Calculated properties

When AuGaS₂ (Cc) (at 600 K) is calculated with DFT-r2SCAN, the cubic forces at classical thermal displacements percent of harmonic is 27, the four phonon percent of heat carrying phonons scattering is 30 and the tunnelling percent of conductivity is 8.

We ran DFT-r2SCAN on CaZnP (C2/m) (at 300 K) and found that its frequency below which heat is carried (50%) is 60 cm-1 and its frequency below which heat is carried (90%) is 169 cm-1.